EtSH adsorbed on hydroxylated monoclinic ZrO2(001), with 7.5 bridging OH per nm², undissociated, 0.93 molecules/nm² by r2SCAN+rVV10 → surface deformation energy 0.14 eV, E_def(adsorbate) 0.02 eV, interaction energy (E_int) of the distorted fragments, adsorbate and surface -1.05 eV, nonlocal correlation contribution to the adsorption energy (dispersion) -0.33 eV
bimolecular gas-phase exchange Pt(CH3)2(CO)2 + SiCl(CH3)3 → Pt(CH3)Cl(CO)2 + Si(CH3)4 by PBE0-D3(BJ)//ωB97X-D3(BJ) (remark: not checked against measurements) → H(TS) − H(separated reactants) at 298 K on the singlet (S = 0) surface 196.4 kJ/mol
one Ta adatom at the A step of Pt(111), the step with a square microfacet by transition-state theory on r2SCAN+rVV10 with PBEsol's prefactor (remark: this method missed its lab check on barriers; the adatom is metastable, as it's lower once it enters or rearranges the surface; the program warned about an electronic state; the slab's magnetism may be an artefact) → edge-diffusion jump rate per path along the base of the step at 25 °C 2.5e-05 s⁻¹, edge-diffusion jump rate per path along the base of the step at 100 °C 0.070 s⁻¹, edge-diffusion jump rate per path along the base of the step at 250 °C 590 s⁻¹, edge-diffusion jump rate per path along the base of the step at 400 °C 88000 s⁻¹
dangling bond on a Si atom bonded to three N, with F added, near the interface of Si3N4 on GaN(1-100), d_int = 4.5 Å (in a-Si3N4, from interface #1) by HSE06 hybrid DFT (remark: one site in one model; shallow levels aren't counted; a lower structure may be missing) → stable charge state q for EF anywhere in the GaN band gap 0.00 e
amorphous Ga2O3, Ga atom (bonded to 6 O; 3.96 Å from the defect) at an O vacancy with one H 3.0 Å away (charge -1; as H on metal; the missing O was bonded to 3 Ga; the metals nearest to the vacant site are Ga at 1.0 Å, Ga at 1.8 Å, Ga at 2.5 Å, Ga at 3.0 Å and Ga at 3.2 Å) by LAK on r2SCAN geometries (remark: such values missed their lab check; a learned potential made the glass; metals trap two of the electrons; includes a lasting rearrangement of the glass) → ⁷¹Ga C_Q 15.9 MHz
amorphous Ga-Zn-O with Ga:Zn = 5:1, O atom (bonded to 3 Ga; 3.82 Å from the defect) at interstitial H (charge -1; as a hydroxyl; nearest metals Ga at 2.4 Å, Zn at 2.5 Å, Zn at 2.5 Å, Ga at 2.6 Å and Ga at 2.7 Å) by r2SCAN meta-GGA (remark: such values missed their lab check; a learned potential made the glass; metals trap two of the electrons; includes a lasting rearrangement of the glass) → ¹⁷O NMR quadrupolar coupling parameter C_Q 5.30 MHz, EFG asymmetry parameter η 0.60
a shorted capacitor of polar (Pca21) HfO2 (001) between Re(0001) electrodes, 8 cation planes thick, hcp Re strained to fit the film, abrupt single-domain model, polarization counted from cubic fluorite by r2SCAN+rVV10 (remark: the same calculation in HSE06 missed its lab check; the electrode is strained by up to 5.3%) → electron injection barrier at the electrode from which the polarization points away 1.47 eV, electron Schottky barrier height with polarization pointing toward the interface 2.82 eV, hole injection barrier at the electrode from which the polarization points away 3.57 eV, hole SBH at the interface on the head side of the polarization vector 2.22 eV
gas-phase reaction Ta(CH3O)Cl4 + CH3OH → Ta(CH3O)2Cl3 + HCl by ωB97M-V//ωB97X-D3(BJ) (remark: this method missed its lab check on activation energies) → H(TS) − H(separated reactants) at 298 K on the singlet (S = 0) surface -15.8 kJ/mol